amorphous Ga-Zn-O with Ga:Zn = 5:1, Ga atom (bonded to 5 O; 2.55 Å from the defect) at interstitial H (charge -1; as a hydroxyl; nearest metals Ga at 2.4 Å, Ga at 2.5 Å, Ga at 2.5 Å, Ga at 2.7 Å and Ga at 2.9 Å) / r2SCAN (remark: not checked against measurements; a learned potential made the glass; metals trap two of the electrons; includes a lasting rearrangement of the glass; without the cell's charged background, about 0.2 eV higher per unit of positive charge; with the core hole its sign may differ) / initial-state Ga 1s binding-energy shift (relative to its element's mean in the defect-free film) -0.14 eV / initial-state Ga 1s binding-energy shift (relative to the same atom without the defect) -0.01 eV
subsurface B_i beneath Al/Rh-terminated RhAl(110), B: 1.3 at./nm², strongest-binding site ≤ 2.15 Å deep / BEEF-vdW on rescaled rev-vdW-DF2 geometries (remark: the same calculation in rev-vdW-DF2 missed its lab check on pure metals) / absorption energy (B taken from gaseous BH3 minus 3/2 H2, negative if exothermic) 0.68 eV / energy relative to B on the surface 0.77 eV
Ru-Al compound Ru2Al3 in I4/mmm / r2SCAN (remark: not checked against measurements) / bulk ballistic conductance per area at 300 K (along [1-1-1]) 0.327 ×10¹⁵ S/m²
loss of one F atom from adsorbed POF3 to the Pt(111) surface, leaving PF2O* and F* / RPBE//rev-vdW-DF2 (remark: not checked against measurements) / reaction energy (each species adsorbed separately) 0.58 eV
Ge4Se3S in P-1, Ru interstitial (Ru_i), alloy with an ordered atomic arrangement / HSE06 (remark: a lower state may be missing; a charge may not be stable; this method missed its lab check on levels) / emission width at 300 K (electron capture at charge +1) 0.29 eV
cubic In2O3, P incorporated on the O sublattice (PO), spin-1/2 center with charge +2 and roughly C1 symmetry / DD-PBE0 on HSE06 geometries (remark: this charge is never the stable one) / net spin on all the In atoms 0.09 electrons / net spin on all the O atoms 0.32 electrons / net spin on all the P atoms 0.60 electrons
Mg,W-codoped polar orthorhombic ZrO2 (Pca2₁) with 3.12% Mg and 3.12% W on the cation sites, zero pressure, single Zr30MgWO64 SQS realization, uniform (no nucleation or domain walls) switching through the tetragonal phase / PBEsol (remark: not checked against measurements) / switching barrier 37.8 meV per formula unit / energy of the reversed state relative to the start, with the dopants left in place -1.1 meV per formula unit / spontaneous polarization (half the charge switched along c) 53.6 μC/cm²
monoclinic ZrO2 in P21/c, F-La pair (FO–LaZr), charge +1, spin 1/2, on the O site with 3 Zr at a mean 2.09 Å, about C1 symmetry, nucleus: O with 3 Zr at 2.15 to 2.25 Å and 1 La at 2.40 Å, 4.48 Å from the atom with the most spin / DD-PBE0 on HSE06 geometries (remark: a lower, rearranged state exists) / isotropic ¹⁷O hyperfine coupling a -3.10 MHz / axial ¹⁷O hyperfine coupling b (A∥ = a + 2b) -2.14 MHz / quadrupole coupling eQVzz/h of ¹⁷O 0.91 MHz / net spin on the atom (in its Voronoi cell) 0.012 electrons
fluorinated α-Al2O3(0001) with 10.2 F/nm², reaction Al* + 3 F* + 3 Hdmae(g) → Al vacancy + Al(dmae)3(g) + 3 HF(g) (dmae = 2-dimethylaminoethoxide) at a top Al atom (originally bonded to 3 F and 3 O), rebuilt surface structure, A_cell = 1.37 nm² / RPBE//r2SCAN+rVV10 (remark: r2SCAN+rVV10 missed its lab check on which materials etch; the surface has many rebuilt forms, and lower ones may exist) / overall reaction energy per atom removed 3.73 eV
wurtzite AlN with Zn on 16.7% of the cation sites and Ti on 16.7% of the cation sites, (0001) film at +2% biaxial strain, one quasi-random Al32Zn8Ti8N48 cell, lowest unconstrained path found for polarization reversal in 48 formula units / PBEsol (remark: not checked against measurements) / switching barrier 67.9 meV per formula unit
diamond cubic Si in Fd-3m, B on Si's site next to Ga on Si's site, net spin 1 μB at charge -1 and 0 μB at charge -2 / HISS (remark: the pair isn't bound at some charges; such barriers missed their lab check, and real ones can be far lower) / classical capture barrier from the configuration-coordinate curves (electron capture at charge -1) 0.12 eV / Marcus capture barrier (electron capture at charge -1) 0.24 eV / Marcus capture barrier (hole capture at charge -2) 0.10 eV
reaction MoCp(CO)2(NO)* → Mo(CO)2(NO)* + (Cp)* on Mo(110) precovered with 11.4 O per nm², lateral cell area: 1.75 nm² / harmonic transition-state theory on rev-vdW-DF2 (remark: this method missed its lab check on clean surfaces' barriers; the layer has a lower arrangement that the search missed; the layer rearranges into a higher form than its reference, and a lower one may exist; may be too fast, as any rise to the separated fragments isn't counted) / log10 of the reaction probability per collision from the gas (300 °C, if the layer doesn't block it) -10.6
MFM capacitor at V = 0 (film: Pca21 Hf0.5Zr0.5O2 (001), both electrodes: Mo (110)), 8 cation planes thick, ordered alloy, bcc Mo strained to fit the film, abrupt single-domain model, polarization counted from cubic fluorite, with 1/2 O removed for each outermost cation at its top interface, polarized toward the top interface / PBEsol with a finer k-mesh on r2SCAN+rVV10 geometries (remark: the same calculation in HSE06 missed its lab check) / electron barrier (interface that the polarization points toward) 0.87 eV
amorphous In-Ga-Zn oxide (In:Ga:Zn = 2:3:1), O atom (bonded to 2 Ga and 1 Zn; 3.17 Å from the defect) at an O vacancy holding one H (charge +1; as H on metal; the missing O was bonded to 1 In, 2 Ga and 1 Zn; nearest metals Ga at 2.0 Å, Zn at 2.1 Å, In at 2.3 Å, Ga at 2.4 Å and Ga at 3.4 Å) / LAK on r2SCAN geometries (remark: such values missed their lab check; a learned potential made the glass; includes a lasting rearrangement of the glass) / quadrupole coupling C_Q of ¹⁷O 4.96 MHz
CaF2 in Fm-3m, Pb on Ca's site, with the pure elements as reservoirs / rev-vdW-DF2 with HSE06 band edges (remark: not checked against measurements) / formation energy with Fermi level in mid gap 5.27 eV / most stable charge with Fermi level in mid gap 0.00 e
Ru in P63/mmc, tensile axis ∥ [2-1-13], all other σij = 0 / r2SCAN (remark: this method missed its lab check; in r2SCAN an instability sets in before the peak) / ideal tensile strength (first peak of the true stress) 32.1 GPa / ratio of the ideal strength to the Young's modulus 0.061
thermal ALD of HfSi on Si-terminated HfSi(210) (axes b < c < a) from HfCp2Cl2, then SiHCl3, then H2, doses: 10 Pa for 2 s then 100 Pa for 10 s then 100 Pa for 10 s, with 5 s purges / a mean-field microkinetic model on r2SCAN+rVV10//rev-vdW-DF2 (worse than guessing on published processes) (remark: this model missed its lab check; the model has no sink for the precursor's carbon, so any that stays limits growth; some by-products' volatility is assumed; no growth of HfSi, with solid HfCl3 favoured; that may be false, as this functional puts deposition too far uphill) / net Hf growth per cycle (100 °C) 0.00 atoms/nm² / net Si growth per cycle (100 °C) 0.00 atoms/nm²
Si–Si bond scission in SiF3-SiF3 (Si cluster model) by aqueous OH⁻, with 3 extra explicit water molecules and 1 M etchant, via an associative route / ωB97M-V/C-PCM//B3LYP-D4 (remark: this method missed its lab check) / Gibbs energy of the reactant complex relative to the separated reactants (25 °C) 45.7 kJ/mol / Gibbs energy of the first transition state relative to the separated reactants (Si-O forms and H transfer, 25 °C) 44.4 kJ/mol / Gibbs energy of the first intermediate relative to the separated reactants (adduct, 25 °C) -121.7 kJ/mol / Gibbs energy of the second transition state relative to the separated reactants (Si-Si breaks, 25 °C) -91.7 kJ/mol / Gibbs energy of the second intermediate relative to the separated reactants (with the bond broken and a new group on the center, 25 °C) -98.4 kJ/mol / Gibbs energy of the third intermediate relative to the separated reactants (with the bond broken and a new group on the center, 25 °C) -101.1 kJ/mol
aqueous-phase B–O bond breaking in the B(OH)F-OSi(OH)3 borosilicate-glass cluster model by HF and H3PO4, 3 explicit H2O added, c(etchant) = 1 mol/L, etchant parts already associated, a second alternative to the lowest path, associative / r2SCAN-D4/SMD//B3LYP-D4 (remark: this method missed its lab check) / Gibbs energy barrier at 25 °C (largest rise from the reactants or any minimum reached first) 53.7 kJ/mol
Al7BN8 in Cm, interstitial Pt, an ordered alloy, with the pure elements as reservoirs / HSE06 (remark: a lower state may be missing; a hybrid suits this metal reservoir poorly; not checked against measurements) / formation energy with Fermi level in mid gap 3.12 eV / most stable charge with Fermi level in mid gap 0.00 e / formation energy with Fermi level at valence band top (charge +4) -0.01 eV / formation energy with Fermi level at valence band top (charge +2) 1.01 eV / formation energy with Fermi level at valence band top (charge +1) 1.78 eV / formation energy with Fermi level at valence band top (charge 0) 3.12 eV
ZB GaAs, O-Si pair (OAs–SiAs), charge 0, Cs symmetry, local vibrational mode: the 2nd highest of 6 / r2SCAN / share of the mode's kinetic energy (on the defect's Si) 0.80 / share of the mode's kinetic energy (on a Ga 2.37 Å from the defect's Si, the higher in share of 2 such) 0.10 / share of the mode's kinetic energy (on a Ga 2.37 Å from the defect's Si, the lower in share of 2 such) 0.10 / angle of the motion from a ⟨110⟩ direction (for the defect's Si) 1 degrees
zinc-blende CdS in F-43m, Rh on Cd's site / DD-RSH-CAM (remark: less sure for a partly filled d or f shell) / transition level above valence band (+1/0) 0.42 eV / transition level below conduction band (+1/0) 2.26 eV
Nb_5 on bare β-Mo2N-type tetragonal W2N(001) / PBEsol (remark: the surface is metastable, as it has a lower form; the same calculation in r2SCAN+rVV10 missed its lab check; reactions weren't searched for, so a lower one may exist) / energy of a form that breaks surface bonds, relative to the lowest intact form -0.73 eV
amorphous In-Ga-Zn oxide (In:Ga:Zn = 5:1:3), O atom (bonded to 1 Ga and 3 Zn; 3.58 Å from the defect) at interstitial H (charge -1; as H on metal; nearest metals Zn at 1.7 Å, In at 1.9 Å, In at 2.7 Å, In at 3.3 Å and Ga at 3.3 Å) / r2SCAN (remark: not checked against measurements; a learned potential made the glass; usually not the lowest form at this charge; without the cell's charged background, about 0.2 eV higher per unit of positive charge; with the core hole its sign may differ) / initial-state O 1s binding-energy shift (relative to its element's mean in the defect-free film) 0.33 eV / initial-state O 1s binding-energy shift (relative to the same atom without the defect) -0.01 eV
monoclinic HfO2, Ti-N pair (Ti_Hf–N_i), charge 0, spin 1/2, about C1 symmetry, nucleus: Hf with 7 O at 2.05 to 2.54 Å and 1 N at 2.45 Å, 2.45 Å from the atom with the most spin / PBEsol on HSE06 geometries (remark: this charge is never the stable one) / net spin on the atom (in its Voronoi cell) 0.024 electrons
gaseous RhH(SH)Cl3 / ωB97X-D3(BJ) (remark: a species has a lower, rearranged form) / dipole moment 3.61 D
reaction Cu(dmap)2* → Cu(dmap)* + dmap* on Al-terminated θ-CuAl2(001), dmap: 1-dimethylamino-2-propoxide / rev-vdW-DF2 (remark: this method puts whole depositions too far uphill; a bond is so stretched that an adsorbate may be little more than its pieces) / reaction energy (each species adsorbed separately) -0.98 eV
gas-phase oxidative addition Ru(tmm)(CO)2 + H2S → RuH(tmm)(SH)(CO)2, tmm: trimethylenemethane / transition-state theory with Eckart tunneling on ωB97M-V//ωB97X-D3(BJ) (remark: this method missed its lab check on rates; needs a change of spin, so may be far slower; may be far slower at low pressure; a path in another spin may be far faster) / log10 of the rate constant in cm³ molecule⁻¹ s⁻¹ (100 °C, triplet path, high-pressure limit) -30.9 / log10 of the rate constant in cm³ molecule⁻¹ s⁻¹ (200 °C, triplet path, high-pressure limit) -27.0 / log10 of the rate constant in cm³ molecule⁻¹ s⁻¹ (300 °C, triplet path, high-pressure limit) -24.4 / log10 of the rate constant in cm³ molecule⁻¹ s⁻¹ (400 °C, triplet path, high-pressure limit) -22.5
gaseous SbH2(NMe2), name: (dimethylamido)dihydridoantimony / binary-encounter-Bethe (BEB) theory on G0W0 levels//ωB97X-D3(BJ) (remark: not checked against measurements) / total electron-impact ionization cross section at 70 eV 14.2 Å² / total electron-impact ionization cross section at 100 eV 13.5 Å² / total electron-impact ionization cross section at 200 eV 10.3 Å² / total electron-impact ionization cross section at 500 eV 5.88 Å² / total electron-impact ionization cross section at 1000 eV 3.52 Å²
reaction MoH2Cp2(g) + 2 SiH3CH3(g) → MoSi2(s) + 12/5 CpH(g) + 24/5 H2(g) / RPBE//rev-vdW-DF2 (remark: this method missed its lab check, putting depositions too far uphill) / electronic reaction energy 0.44 eV / reaction free energy with each gas at 1 bar (200 °C) -2.22 eV / reaction free energy with each gas at 1 bar (300 °C) -2.70 eV / reaction free energy with each gas at 1 bar (400 °C) -3.18 eV
hafnium boride HfB2 in P6/mmm, one N atom captured by the B monovacancy, N with 2 neighboring B, incl. vacancy formation, μ_N from NH3 with H2 released, μ_B from pure B / r2SCAN (remark: not checked against measurements) / solution energy (without zero-point energy) 4.76 eV / solution energy (with zero-point energy) 4.31 eV
GaN(10-10) terminated by one F per surface Ga atom and one H per surface N atom, recoil ejection of GaF from the surface, single 11.17 eV recoil event, entire GaF fragment knocked perpendicularly away from the surface, initially held by 3 Ga–N bonds with its Ga atom 1.60 Å lower than the highest atom, lateral cell area 0.99 nm², 0 K / r2SCAN molecular dynamics / largest displacement in the slab (as the GaF comes clear) 0.79 Å